DFT results

When the recoil ejection of Ga(OH) from the surface of rearranged form of amorphous InGaZnO4 with OH (kick along the outward normal to the group Ga(OH) as a whole, which has 3 Ga-O bonds to the surface and whose Ga lies 2.48 Å below the highest atom, 1.16 nm² cell at 0 K, one trajectory after a recoil of 16.61 eV) is calculated with r2SCAN molecular dynamics (remark: may be off, as the trajectory didn't conserve energy well; a learned potential made the glass), the ΔPE at 82.23 fs is 8.76 eV, the ΔPE at 100.23 fs is 9.65 eV, the ΔPE at 121.23 fs is 9.34 eV, the ΔPE at 143.43 fs is 10.07 eV, the ΔPE at 172.35 fs is 10.20 eV and the ΔPE at 205.35 fs is 11.38 eV.
When one impact of a neutral 15 eV He atom on clean W(100) (θ = 0° from the surface normal, impact parameter b = 0.77 Å (W, top layer) and 1.23 Å (W, depth 1.5 Å), T_slab = 0 K, depth = 0 at the topmost host atom, negative above) is calculated with r2SCAN molecular dynamics (remark: one trajectory, not a mean), the ΔPE at 16.9 fs is 2.67 eV, the ΔPE at 22.3 fs is 4.12 eV, the ΔPE at 28 fs is 0.50 eV, the ΔPE at 30.5 fs is 0.29 eV, the ΔPE at 35.5 fs is 0.19 eV and the ΔPE at 81.2 fs is 0.59 eV.
When the recoil ejection of GeH from the surface of Ge(111), with one H on each top Ge atom (kick along the outward normal to the group GeH as a whole, which has 3 Ge-Ge bonds to the surface and whose Ge lies 1.55 Å below the highest atom, 1.25 nm² cell at 0 K, one trajectory after a recoil of 7.214 eV) is calculated with r2SCAN molecular dynamics, the ΔPE at 167.96 fs is 6.28 eV.
We ran r2SCAN molecular dynamics on one impact of a neutral 15 eV Ar atom on clean Cu(111) (impact along the surface normal, target point offset 0.1 Å from the highest Cu, initial lateral distances 0.10 Å to top Cu and 1.36 Å to subsurface Cu (2.1 Å deep), substrate temperature 0 K, depths referenced to the highest host atom, positive inward) (remark: one trajectory, not a mean) and found that its ΔPE at 79.2 fs is 6.34 eV, its ΔPE at 98 fs is 6.46 eV, its ΔPE at 116.7 fs is 7.65 eV and its ΔPE at 157 fs is 7.80 eV.
We ran r2SCAN molecular dynamics on one impact of a neutral 50 eV Ar atom on Si0.5Ge0.5(100)-(2×1), with one Cl on each dimer atom (incident along the normal, aimed at a point 0.1 Å from the middle of the widest gap between the top atoms, on a line that passes 1.85 Å from Ge 1.2 Å below the top and 0.23 Å from Ge 2.5 Å below the top, slab at 0 K, depths below the host's highest atom, negative above it) (remark: one trajectory, not a mean) and found that its ΔPE at 243.6 fs is 13.40 eV.
We ran r2SCAN molecular dynamics on one impact of a neutral 35 eV Ar atom on (2×1)-reconstructed silicon (100) surface with one chlorine atom bonded to each dimer atom (incident along the normal, aimed at a point 0.1 Å from the highest atom, which is Cl, on a line that passes 0.10 Å from Cl 1.9 Å above the top and 0.67 Å from Si at the top, slab at 0 K, depths below the host's highest atom, negative above it) (remark: one trajectory, not a mean) and found that its ΔPE at 1 fs is -0.01 eV, its ΔPE at 6 fs is 0.07 eV, its ΔPE at 11 fs is 1.07 eV, its ΔPE at 16.2 fs is 7.46 eV, its ΔPE at 21.4 fs is 18.80 eV and its ΔPE at 26 fs is 14.73 eV.
We ran r2SCAN molecular dynamics on one impact of a neutral 25 eV Ar atom on reorganized amorphous Si₃N₄ network with fluorine and NH present (incident along the normal, aimed at a point 0.1 Å from the highest Si atom, on a line that passes 0.69 Å from F 0.6 Å above the top and 0.10 Å from Si 0.8 Å below the top, slab at 0 K, depths below the host's highest atom, negative above it) (remark: one trajectory, not a mean; a learned potential made the glass) and found that its ΔPE at 1.2 fs is -0.01 eV, its ΔPE at 7.1 fs is 0.14 eV, its ΔPE at 13.1 fs is 1.84 eV, its ΔPE at 19.7 fs is 7.79 eV, its ΔPE at 29.1 fs is 4.18 eV and its ΔPE at 42.2 fs is 13.03 eV.
When one impact of a neutral 25 eV H atom on fluorinated (1̄11) surface of monoclinic HfO₂ with 18.3 fluorine atoms per square nanometer (θ = 0° from the surface normal, impact parameter b = 1.14 Å (F, height 1.0 Å) and 1.30 Å (Hf, depth 0.5 Å), T_slab = 0 K, depth = 0 at the topmost host atom, negative above) is calculated with r2SCAN molecular dynamics (remark: one trajectory, not a mean), the ΔPE at 42.8 fs is 2.40 eV and the ΔPE at 84.1 fs is 1.69 eV.
We ran r2SCAN molecular dynamics on one impact of a neutral 6.8 eV Xe atom on clean Pt(111) (polar angle of incidence 30°, impact parameters of 0.85 Å and 1.93 Å with respect to two first-layer Pt atoms, surface temperature 0 K, depth counted downward from the top host atom) (remark: one trajectory, not a mean) and found that its ΔPE at 160.5 fs is 2.68 eV, its ΔPE at 196.5 fs is 2.42 eV, its ΔPE at 232.5 fs is 2.85 eV, its ΔPE at 268.5 fs is 2.68 eV, its ΔPE at 304.5 fs is 2.24 eV and its ΔPE at 346.5 fs is 1.59 eV.
When one impact of a neutral 35 eV Ar atom on rearranged form of amorphous SiO2 with F (incident along the normal, aimed at a point 0.1 Å from the middle of the widest gap between the top atoms, on a line that passes 1.84 Å from F 0.5 Å below the top and 1.56 Å from O 1.2 Å below the top, slab at 0 K, depths below the host's highest atom, negative above it) is calculated with r2SCAN molecular dynamics (remark: the total energy wasn't well conserved; one trajectory, not a mean; a learned potential made the glass), the ΔPE at 1 fs is -0.02 eV, the ΔPE at 6 fs is 0.08 eV, the ΔPE at 11 fs is 0.82 eV, the ΔPE at 16.1 fs is 3.37 eV, the ΔPE at 21.6 fs is 5.84 eV and the ΔPE at 27.3 fs is 4.15 eV.
When one impact of a neutral 35 eV Ar atom on clean Mo(110) (θ = 0° from the surface normal, impact parameter b = 0.87 Å (Mo, top layer) and 0.84 Å (Mo, depth 2.1 Å), T_slab = 0 K, depth = 0 at the topmost host atom, negative above) is calculated with r2SCAN molecular dynamics (remark: one trajectory, not a mean), the ΔPE at 137.7 fs is 16.78 eV and the ΔPE at 179.3 fs is 12.35 eV.
When one impact of a neutral 5 eV Cl atom on MoS₂ monolayer (incident along the normal, aimed at a point 0.1 Å from the highest Mo atom, on a line that passes 1.77 Å from S at the top and 1.80 Å from S at the top, slab at 0 K, depths below the host's highest atom, negative above it) is calculated with r2SCAN molecular dynamics (remark: one trajectory, not a mean), the ΔPE at 97.5 fs is 1.56 eV, the ΔPE at 116.5 fs is 1.25 eV, the ΔPE at 136 fs is 1.37 eV, the ΔPE at 156.6 fs is 1.11 eV and the ΔPE at 200.5 fs is 1.67 eV.
We ran r2SCAN molecular dynamics on the recoil ejection of O from the surface of bare α-Al2O3(0001) (kick 25° from the outward normal at a random open azimuth to the O atom, which has 3 O-Al bonds to the surface and lies 0.14 Å below the highest atom, 1.37 nm² cell at 0 K, one trajectory after a recoil of 14.09 eV) and found that its ΔPE at 4.92 fs is 1.52 eV, its ΔPE at 9.47 fs is 3.55 eV, its ΔPE at 14.58 fs is 5.70 eV, its ΔPE at 20.47 fs is 7.08 eV, its ΔPE at 28.18 fs is 7.81 eV and its ΔPE at 35.47 fs is 8.27 eV.
We ran r2SCAN molecular dynamics on one impact of a neutral 42 eV Ar atom on graphite(0001) surface (normal impact, aim point at in-plane distances of 0.08 and 1.36 Å from two outermost-layer C atoms, sample at 0 K, depths referenced to the topmost host atom, negative outward) (remark: one trajectory, not a mean) and found that its ΔPE at 0.9 fs is -0.03 eV, its ΔPE at 5.5 fs is 0.20 eV, its ΔPE at 10.1 fs is 2.29 eV, its ΔPE at 15 fs is 10.91 eV, its ΔPE at 19.8 fs is 20.24 eV and its ΔPE at 22.3 fs is 20.17 eV.
We ran r2SCAN molecular dynamics on the recoil ejection of H from the surface of initially bare Ru(0001), then modified (added H: 5.3 per nm²) (kick along the outward normal to the H atom, which has 3 H-Ru bonds to the surface and is outermost, 0.76 nm² cell at 0 K, one trajectory after a recoil of 3.034 eV) and found that its ΔPE at 2.3 fs is 0.56 eV, its ΔPE at 5.06 fs is 1.62 eV, its ΔPE at 9.04 fs is 2.45 eV and its ΔPE at 14.02 fs is 2.73 eV.
We ran r2SCAN molecular dynamics on the recoil ejection of Cl from the surface of initially bare TiN(100), then modified (N replaced by 3 Cl: 1.4 per nm²) (PKA: Cl with 4 Cl–Ti bonds to the surface, depth from topmost atom: 0.95 Å, E_PKA = 4.784 eV, direction: outward normal, cell: 0.71 nm², temperature: 0 K, one trajectory) (remark: the fragment may still share charge with the slab where its flight was stopped) and found that its ΔPE at 10.17 fs is 0.43 eV, its ΔPE at 21.81 fs is 1.33 eV, its ΔPE at 35.2 fs is 2.23 eV, its ΔPE at 48.24 fs is 2.87 eV, its ΔPE at 65.08 fs is 3.39 eV and its ΔPE at 87.53 fs is 3.70 eV.